With r2SCAN, we obtain for the antimony/AlGaSb2(001) metal-semiconductor junction an energy per unit interface area of 0.686 J m-2.
With r2SCAN+rVV10 with HSE06 band edges, we obtain for P21/c SrNb2O6(010) on Cc Cu2SnS3(010), fit 2 a VBO (film − the substrate) of -2.34 eV and a CBO (film − the substrate) of 1.57 eV.
With r2SCAN+rVV10 with HSE06 band edges, we obtain for D03 LaMg3(100)/chalcopyrite CaGeN2(001) (remark: this method failed a lab check: a barrier's change between two metals on one substrate) an electron Schottky barrier of 1.62 eV and a hole Schottky barrier of 2.39 eV.
With r2SCAN+rVV10, we obtain for a film of bcc niobium(100) on chalcopyrite CaGeN2(110) (remark: this method failed a lab check: work of separation) a work of separation of 2.81 J m-2.
With HSE06 with r2SCAN's spin-orbit shift, we obtain for HfSSe on InSe a calculated E_g(bottom layer) of 2.39 eV and a calculated E_g(top layer) of 1.41 eV.
Calculations on HfSeS on MoTe2 with r2SCAN+rVV10 with HSE06 band edges yield a CBO (top layer − the bottom layer) of -0.936 eV.
Calculations on a film of hexagonal niobium nitride (10-10) on vacancy-ordered double perovskite cesium zirconium chloride (100) with r2SCAN+rVV10 (remark: this method failed a lab check: work of separation) yield a work of separation of 0.184 J m-2.
With r2SCAN+rVV10 with HSE06 band edges, we obtain for zinc-blende aluminum antimonide (110) deposited on orthorhombic Ba5Sb4(201), coincidence cell 2 a VBO (film − the substrate) of -0.657 eV and a CBO (film − the substrate) of 0.183 eV.
With r2SCAN with HSE06 band edges, we obtain for the interface between RhTa and a-SiO2 (remark: a learned potential made the glass; doubtful) a hole Schottky barrier of 5.02 eV.
Calculations on a film of fcc gold(100) on tetragonal iron trigallide (001), coincidence cell 2 with r2SCAN+rVV10 yield a closest atomic contact across the interface of 2.41 Å and an interfacial dipole of 0.898 eV.
Calculations on I4/mmm Li2CN2(100) on P-3m1 Ge2Sb2Te5(0001) with r2SCAN+rVV10 yield a work of separation of 0.245 J m-2, a closest atomic contact across the interface of 3.10 Å and an interfacial dipole of -0.305 eV.
With a dielectric-dependent hybrid+SOC, we obtain for the LaAl0.75Sc0.25O3/Ba0.5Sr0.5TiO3 heterojunction on a (001) PbZr0.25Ge0.75O3 substrate a VBO (first layer − the second layer) of -0.246 eV, a calculated E_g(first layer) of 6.11 eV and a calculated E_g(second layer) of 3.30 eV.
With r2SCAN with HSE06 band edges, we obtain for the nickel arsenide/CdZnTe2(110) metal-semiconductor junction (remark: this method failed a lab check: a barrier's change between two contacts on one III–V crystal; this method failed a lab check: a barrier's change between two nitrides or other such compounds on Si or Ge) an electron Schottky barrier of 0.736 eV and a hole Schottky barrier of 0.741 eV.
Calculations on HfSb (space group P213) with r2SCAN yield a bulk modulus B_0 of 117 GPa.
Calculations on Fm-3m Au(111) on P-6m2 WC(10-11), fit 2 with r2SCAN+rVV10 yield a work of separation of 3.44 J m-2, a closest atomic contact across the interface of 2.33 Å and a Φ(film) − Φ(substrate) of 1.05 eV.
Calculations on Fd-3m MgSc2S4(100) on Pm-3m SrTiO3(100) with r2SCAN+rVV10 with HSE06 band edges yield a VBO (film − the substrate) of 1.36 eV and a CBO (film − the substrate) of 0.633 eV.
Calculations on a film of hcp erbium(0001) on fcc thorium(111) with r2SCAN+rVV10 yield a work of separation of 2.52 J m-2, a closest atomic contact across the interface of 3.50 Å and a Φ(film) − Φ(substrate) of -0.169 eV.
With r2SCAN+rVV10, we obtain for Pm-3m NbIr3(111) on R-3 MgPSe3(0001) (remark: this method failed a lab check: work of separation) a work of separation of 1.74 J m-2.
Calculations on a film of tetragonal niobium phosphide (001) on trirutile zinc antimonate (100) with r2SCAN+rVV10 yield a closest atomic contact across the interface of 1.87 Å and an interfacial dipole of -1.80 eV.
Calculations on BaCdO2 (space group P3121) with r2SCAN yield a work of adhesion at the interface with Ag(111) calculated with the r2SCAN functional of 0.49 J m-2.
With r2SCAN+rVV10, we obtain for a film of rhombohedral IGZO(11-20) on tetragonal magnesium fluoride (110) a work of separation of 0.581 J m-2, a closest atomic contact across the interface of 1.98 Å and an interfacial dipole of -0.920 eV.
With r2SCAN+rVV10, we obtain for a film of fcc gold(111) on rhombohedral thallium(I) oxide (0001) a closest atomic contact across the interface of 2.82 Å and an interfacial dipole of 1.01 eV.
Calculations on tetragonal silver indium sulfide (110) deposited on tetragonal copper gallium diselenide (110) with r2SCAN+rVV10 with HSE06 band edges yield a VBO (film − the substrate) of -0.616 eV and a CBO (film − the substrate) of -0.526 eV.
With r2SCAN+rVV10, we obtain for Pm-3m PrHg(100) on Cmc21 Sr2Nb2O7(010) (remark: this method failed a lab check: work of separation) a work of separation of 1.98 J m-2.
With r2SCAN+rVV10 with HSE06 band edges, we obtain for orthorhombic silver thiophosphate (110) deposited on rhombohedral Y6WO12(01-12) a VBO (film − the substrate) of 1.23 eV and a CBO (film − the substrate) of -0.887 eV.
With r2SCAN+rVV10, we obtain for a film of monoclinic hafnium triselenide (001) on monoclinic alumina(100) a work of separation of 0.329 J m-2, a closest atomic contact across the interface of 3.25 Å and an interfacial dipole of -0.229 eV.
Calculations on a bilayer with CaFI on top of phosphorene with r2SCAN+rVV10 yield a binding energy between the layers of 12.8 meV/Å², a van der Waals gap of 3.68 Å and an interfacial dipole of -0.110 eV.
With r2SCAN+rVV10, we obtain for a film of tetragonal diiron boride (101) on rhombohedral RbErS2(10-11) (remark: this method failed a lab check: work of separation) a work of separation of 0.867 J m-2.
With r2SCAN+rVV10, we obtain for I41/amd Sn(110) on R-3m Ba2PCl(0001) (remark: this method failed a lab check: work of separation) a work of separation of 0.409 J m-2.
With r2SCAN+rVV10 with HSE06 band edges, we obtain for bcc niobium(110)/cubic zinc sulfide (110) (remark: this method failed a lab check: a barrier's change between two metals on one substrate) an electron Schottky barrier of 0.811 eV and a hole Schottky barrier of 2.59 eV.
With r2SCAN+rVV10, we obtain for a film of cubic yttrium antimonide (100) on fcc copper(111), coincidence cell 2 a work of separation of 1.85 J m-2, a closest atomic contact across the interface of 2.62 Å and a Φ(film) − Φ(substrate) of -0.840 eV.
Calculations on orthorhombic La3CS2 (space group #70) with r2SCAN yield a magnetization M of 0.00 μB per atom.